DFT results

Within r2SCAN, Mo substituting for Ta (Mo_Ta) in Ni3Ta (space group P6_3/mmc, no. 194) (1 in every 6 substituted) is found to have a substitution energy of 1.30 eV.